Computed values

dipolar dissociation (DD) channel e⁻ + NbCl5(PH3) → Cl⁻ + [NbCl4(PH3)]⁺ + e⁻ (gas phase) / B2GP-PLYP-D3(BJ)//ωB97X-D3(BJ) (remark: not checked against measurements) / Eth (thermochemical, 0 K) 6.81 eV
gas-phase dissociative electron attachment e⁻ + HiPr-fmd → (CH3)2CHNHCHNC(CH3)2 + H⁻, parent molecule: N,N'-diisopropylformamidine / r2SCAN-D4//ωB97X-D3(BJ) (remark: not checked against measurements) / Eth (thermochemical, 0 K) 2.63 eV